Simulation summary

- HfTe (space group I41md): MS-PBEl total energy with respect to the P-6m2 structure 24.27 meV per atom
- orthorhombic Ir2RhZn (space group #25): rMS-RPBEl electronic DOS in a window of about ±0.2 eV centered on the Fermi energy 0.863 states/eV per atom, average Fermi velocity 3.429 10⁵ m/s
- BeZn3S4 (space group R3m), +2.4% uniaxial strain along [1-100]: GGA-PBEsol strain energy 3.221 meV per atom, stress along the uniaxial loading direction (positive for tension) 2.409 GPa
- antiperovskite Lu3AlC (space group Pm-3m): MS2 electronic DOS in a window of about ±0.2 eV centered on the Fermi energy 0.147 states/eV per atom
- ZrTa3Zn2 (space group Fmm2): GGA-PBEsol bulk modulus B 171 GPa
- cubic BeMg3S4 (space group #215): LDA maximum phonon frequency at Γ (simulation cell) 490.9 cm^-1, Poisson's ratio (Hill) 0.338, longitudinal sound velocity vl (polycrystalline) 6.822 km s⁻¹, S-wave velocity of the polycrystalline material 3.373 km s⁻¹, θD from elastic constants 418.0 K
- cubic W3Co (space group #223), in the unit cell of V3Co: SCAN net magnetization 0.35 Bohr magnetons per atom
- tetragonal ScTiO (space group #129): HSE06 (remark: without LO-TO splitting) ω_max(Γ) 431 cm^-1
- orthorhombic W3VCN (space group #44), ε_biax = +1.5% in the (010) plane: r2SCAN-L calculated band gap 0.00 eV
- rhombohedral In2Al5As6P (space group #160): PET-OMAD-S (machine-learned potential) wavenumber of the lowest-lying optical phonon at the Brillouin zone centre (negative if imaginary) 30.15 cm^-1
- tetragonal AuPd (space group #141): r²SCAN (remark: doubtful) average Fermi velocity 3.647 10⁵ m/s
- Hg2SnSiAs4 (space group I-4), +2% biaxial strain in the (001) plane, other dimensions held: LDA strain energy 8.541 meV per atom, average of the two in-plane principal stresses (tension taken as positive) 2.609 GPa
- tetragonal Sc2MgZn (space group #123): vdW-DF3-opt1 atomic volume 20.2 Å³/atom
- trigonal CGe9Si2 (space group #156): GGA-PBEsol calculated band gap 0.00 eV
- Al2SeSH2 (space group P1): optB88-vdW formation energy per atom -0.67 eV/atom
- ZrCrN (space group P4/nmm): r²SCAN atomic volume 12.1 Å³/atom